Calculated properties

* the reaction Al(C2H5)* + H* → Al* + C2H6* on Al-terminated RuAl(100): rev-vdW-DF2 length of the breaking Al-C bond in the transition state 2.38 angstrom, TS C···H distance (bond formation) 1.51 angstrom, TS imaginary mode frequency with a frozen slab (absolute value) 1362 1/cm, total net Bader charge of the adsorbed species in the TS geometry -0.61 e, zero-point vibrational energy correction to the forward reaction barrier -0.01 eV
* reaction Al(C2H5)* → Al* + C2H5* on Al-terminated θ-CuAl2(001): rev-vdW-DF2 length of the breaking Al-C bond in the transition state 2.39 angstrom, TS imaginary mode frequency with a frozen slab (absolute value) 38 1/cm, total net Bader charge of the adsorbed species in the TS geometry -0.35 e, zero-point vibrational energy correction to the forward reaction barrier -0.03 eV
* the reaction AlH2(Cp)* → AlH2* + (Cp)* on Al/Rh-terminated RhAl(110): rev-vdW-DF2 length of the breaking Al-C bond in the transition state 2.58 angstrom, TS imaginary mode frequency with a frozen slab (absolute value) 129 1/cm, total net Bader charge of the adsorbed species in the TS geometry 0.37 e, zero-point vibrational energy correction to the forward reaction barrier -0.02 eV
* surface reaction AlH(CH3)2F* + TaF4* ⟶ Ta(CH3)F4* + AlH(CH3)F* on the Al-terminated Al3Ta(110) slab: rev-vdW-DF2 length of the breaking Al-C bond in the transition state 2.19 angstrom, TS C···Ta distance (bond formation) 2.45 angstrom, TS imaginary mode frequency with a frozen slab (absolute value) 298 1/cm, total net Bader charge of the adsorbed species in the TS geometry -2.75 e, zero-point vibrational energy correction to the forward reaction barrier 0.01 eV
* CH3CH(CH2)CH3 detachment on Al/Co-terminated CoAl(110) (Al(CH3CH(CH2)CH3)(acac) → Al(acac) + CH3CH(CH2)CH3, all species adsorbed), acac: acetylacetonate: rev-vdW-DF2 (remark: an earlier saddle may be higher) length of the breaking Al-C bond in the transition state 3.23 angstrom, TS imaginary mode frequency with a frozen slab (absolute value) 64 1/cm, total net Bader charge of the adsorbed species in the TS geometry 0.46 e, zero-point vibrational energy correction to the forward reaction barrier -0.02 eV
* AlH(CH3)2Cl(a) → AlH(CH3)Cl(a) + CH3(a) at the Al-terminated Al3Ti(110) surface: rev-vdW-DF2 (remark: the saddle is mainly another motion than the bond's breaking) length of the breaking Al-C bond in the transition state 2.06 angstrom, TS imaginary mode frequency with a frozen slab (absolute value) 56 1/cm, total net Bader charge of the adsorbed species in the TS geometry -1.31 e, zero-point vibrational energy correction to the forward reaction barrier -0.02 eV
* Al(CH3)2Cl* fragmentation step giving Al(CH3)Cl* + CH3* on an Al3Sc(111) slab with an Al/Sc mixed termination: rev-vdW-DF2 length of the breaking Al-C bond in the transition state 2.36 angstrom, TS imaginary mode frequency with a frozen slab (absolute value) 185 1/cm, total net Bader charge of the adsorbed species in the TS geometry -1.03 e, zero-point vibrational energy correction to the forward reaction barrier -0.03 eV
* decomposition of adsorbed Al(CH3)3 to adsorbed Al(CH3)2 and CH3 over the ruthenium (0001) surface with 5.9 preadsorbed CH3 per square nanometer, supercell area of 1.02 nm²: rev-vdW-DF2 (remark: the layer rearranges into a higher form than its reference, and a lower one may exist) length of the breaking Al-C bond in the transition state 3.44 angstrom, TS imaginary mode frequency with a frozen slab (absolute value) 69 1/cm, total net Bader charge of the adsorbed species in the TS geometry 0.31 e, zero-point vibrational energy correction to the forward reaction barrier -0.07 eV